DFT results

CuZn2GaTe4 [I-42m, No. 121] was studied in r2SCAN+rVV10, where its energy of formation equals -0.42 eV per atom.